DFT results

| Formula | Symmetry | System | Method | Result | measured |
|---|---|---|---|---|---|
| hexagonal Y$_4$As$_2$Se$_3$ | P$\bar{6}$m2 | - | r²SCAN | a-axis lattice constant 8.554 angstrom; unit-cell edge length c 3.949 angstrom; crystal density 4.926 g/cm³; mean NN distance 2.834 angstrom; average distance between As and its 6 nearest neighbours 3.162 angstrom | - |
| α-cristobalite silica (001) | - | 7.0 Å film | GGA-PBE | electron affinity χ 4.4 eV | SiO2 (phase not stated): electron affinity = 0.9 eV |
| monoclinic ordered Sn$_{0.5}$Ge$_{0.5}$Se$_{0.5}$Te$_{0.5}$ (010) | Cm | 8.4 Å film | GGA-PBEsol | γ$_{surf}$ 0.3 J/m2 | - |
| monoclinic ordered Ta$_{0.375}$Nb$_{0.625}$N | Pm | - | GGA-PBEsol | average DOS within approximately ±0.4 eV of the Fermi level 0.198 states/eV per atom | - |